Computed values

crystal; case; method; remark; log10 of net reaction events per site per second at 150 °C, disregarding competing reactions; log10 of net reaction events per site per second at 250 °C, disregarding competing reactions; log10 of net reaction events per site per second at 350 °C, disregarding competing reactions
a-SiO2 with an OH site density of 4.1 sites/nm²; "reaction Mo(CO)6 → Mo(CO)5* + CO at a full inhibitor layer of benzotriazole (bound by benzotriazole + OH* → C6H4N3* + H2O; 2.1 per nm²), cell footprint 1.45 nm², gas pressure set to 10 Pa"; transition-state theory on rev-vdW-DF2//r2SCAN+rVV10; "not checked against measurements; one patch of a glass that a learned potential made; the slab has a lower form; with estimated vibrations"; -11.4; -9.3; -7.8